DFT results

At the r²SCAN+rVV10 level, tetraisopropoxohafnium adsorbed on Si(100)-(2×1):H with one H per dimer atom (surface cell area 2.36 nm²) shows a shortest distance from the molecule's Hf to the surface's H of 3.42 Å.